1. NbMn<sub>2</sub> Laves phase: DFT (PBE) D(E) averaged from about 0.4 eV below to about 0.4 eV above E<sub>F</sub> 1.469 states/eV per atom, spin polarization near the Fermi level 0.53 %, largest on-site spin moment 0.581 Bohr magnetons
2. Mn<sub>2</sub>SiTeO<sub>7</sub> [Cm]: RPBE largest on-site spin moment 3.634 Bohr magnetons
3. In<sub>4</sub>B<sub>4</sub>As<sub>3</sub>Sb<sub>5</sub> [Pmm2], [100] axis strained uniaxially by +1.5%: DFT (PBEsol) calculated band gap E<sub>g</sub> 0.00 eV
4. Ru2CoNiAl4 [R-3m], +1.2% uniaxial strain along [0001]: DFT (PBE) strain averaged over the two transverse directions -0.280 %
5. Ge<sub>4</sub>SSe<sub>2</sub>Te [Pm], [010] axis strained uniaxially by -3%: DFT (LDA) CBM effective mass 0.42 m_0
6. lanthanum zinc niobium oxide La2ZnNbO6 [P4/mmm]: PET-OMat-S (machine-learned potential) (remark: without LO-TO splitting) highest Γ-point phonon frequency 649 cm^-1
7. AgCu<sub>3</sub>Co<sub>2</sub>Bi<sub>2</sub> [R3m]: MACE-MPA-0 (machine-learned potential) (remark: without LO-TO splitting) highest Γ-point phonon frequency 228 cm^-1
8. Ga4C [P-43m]: DFT (r2SCAN) E<sub>f</sub> 0.53 eV/atom
9. Cs<sub>2</sub>PbSnBr<sub>6</sub> [P4/mmm], biaxially strained by +2.4% in the (110) plane: DFT (PBE) a 5.970 angstrom, length of lattice vector c 12.20 angstrom, density 4.095 g/cc, mean distance to the closest neighbouring atom 3.217 angstrom, minimum first-shell coordination distance d<sub>min</sub> of Cs 4.124 angstrom, maximum first-shell bond length around cesium 4.317 angstrom
10. Ti<sub>2</sub>NbN<sub>3</sub> [Immm], biaxially strained by -1% in the (100) plane: DFT (PBE) a 3.059 angstrom, b 4.269 angstrom, length of lattice vector c 9.078 angstrom, density 6.462 g/cc, out-of-plane strain normal to (100) 0.706 %
11. MgCdGa<sub>2</sub>Al<sub>2</sub>O<sub>8</sub> [Imm2], [100] axis strained uniaxially by +2%: DFT (PBEsol) elastic strain energy 2.485 meV atom⁻¹, σ (uniaxial, tension positive) 3.920 GPa
12. ordered Al0.5In0.5GaO3 [R3, rhombohedral], in the ScInGa2O6 lattice: DFT (LDA) (remark: doubtful) harmonic average of the effective mass of holes over crystal directions 1.716 m_0
13. ZrTiS4 [P4/nbm], started as Pban: GFN1-xTB (tight binding) relative total energy (P4/nbm phase taken as zero) 0.000 meV atom⁻¹
14. In<sub>3</sub>Ga<sub>2</sub>AlAs<sub>6</sub> [C222]: PET-OMAD-S (machine-learned potential) bulk modulus K 59 GPa
15. SnSiO<sub>4</sub> [Cc]: DFT (r2SCAN) (remark: doubtful) harmonic average of the effective mass of holes over crystal directions 5.385 m_0
16. SiSb [P6/mmm]: DFT (PBEsol) D(E) averaged from about 0.2 eV below to about 0.2 eV above E<sub>F</sub> 0.485 states/eV per atom, average band velocity magnitude at E<sub>F</sub> 13.47 10⁵ m/s